initially unpassivated ruthenium (0001) surface with sulfur adsorbed to an areal density of 11.9 atoms/nm² (0.76 nm² cell) was studied in r2SCAN+rVV10 (remark: a rebuilt layer, which a real surface needn't reach; from a provisional projection), where its average back-bond ICOHP to Ru before surface modification (bonds that stay intact, surface Ru that receives 1 added S) equals -1.52 eV and its mean ICOHP of the intact Ru–Ru back bonds after modification, for surface Ru bonded to 1 added S equals -1.41 eV.
A Sb-for-Ga substitution in ZnInGaO4 (indium gallium zinc oxide) (R3m) (ordered model, neutral) was studied in r²SCAN, where its Sb off-site displacement Δr equals 0.17 Å.